Calculated properties

DFT (LDA) gives Mo2CrN [P6_3/mmc] a D(E) averaged from about 0.2 eV below to about 0.2 eV above EF of 1.208 states/eV per atom and a max. atomic spin moment ms of 0.001 μB.
DFT (LDA) gives V3B2 [P4/mbm] (-0.8% equibiaxial strain in (001)) a D(E) averaged from about 0.2 eV below to about 0.2 eV above EF of 0.354 states/eV per atom.
mBEEF predicts that cubic Laves phase NbCr2 (at 3 GPa) has a D(E) averaged from about 0.2 eV below to about 0.2 eV above EF of 1.070 states/eV per atom.
DFT-r2SCAN predicts that MgHf4N5 [I4/m] (+1.5% uniaxial strain along [001], other dimensions held) has a D(E) averaged from about 0.2 eV below to about 0.2 eV above EF of 0.204 states/eV per atom and a uniaxial stress (+ tensile, − compressive) of 8.101 GPa.
PBEsol+SOC gives ScRuSn5 [P4/mmm] a D(E) averaged from about 0.2 eV below to about 0.2 eV above EF of 0.532 states/eV per atom.
HSE12+SOC gives BaRh3Ge2 [P6/mmm] (remark: doubtful) a D(E) averaged from about 0.2 eV below to about 0.2 eV above EF of 0.213 states/eV per atom.
TM predicts that ZrTiIr6 [Fm-3m] ([001] axis strained uniaxially by -1.6%) has a D(E) averaged from about 0.2 eV below to about 0.2 eV above EF of 0.704 states/eV per atom, an elastic strain energy of 3.629 meV per atom and a uniaxial stress (+ tensile, − compressive) of -4.904 GPa.
DFT-r2SCAN predicts that PtTa2Te5Se [Cm] has a D(E) averaged from about 0.2 eV below to about 0.2 eV above EF of 0.212 states/eV per atom.